At the SevenNet-0 (machine-learned potential) level, MgZn4O5 (space group I-4m2) (-4.5% isotropic strain within the (100) plane) shows an atomic volume of 11.8 Å³/atom. According to PET-OMat-S (machine-learned potential), ScRuP (space group P-62m) has an atomic volume of 15.0 Å³/atom.